{"compound": "La5Si2Sb2", "space_group": "Cmce", "method": "r²SCAN+rVV10", "saturation magnetization [T]": 0.090, "spin polarization of the density of states at the Fermi level [%]": 6}